Simulation summary

compound  space group  case  method  remark  result
MgZn3Se4  P-43m  Ti on Zn's site, an ordered alloy  HSE06 hybrid DFT  -  shortest Ti–Se bond length, q = +2 2.39 Å; Ti displacement from the ideal lattice site, charge state +2 0.01 Å; shortest Ti–Se bond length, q = +1 2.48 Å; Ti displacement from the ideal lattice site, charge state +1 0.01 Å; shortest Ti–Se bond length, q = 0 2.57 Å; Ti displacement from the ideal lattice site, charge state 0 0.01 Å
B1 PbSe  -  Pb-site Ti  HSE06 hybrid DFT  this charge state isn't settled  shortest Ti–Se bond length, q = +2 2.57 Å; Ti displacement from the ideal lattice site, charge state +2 0.01 Å; shortest Ti–Se bond length, q = +1 2.62 Å; Ti displacement from the ideal lattice site, charge state +1 0.00 Å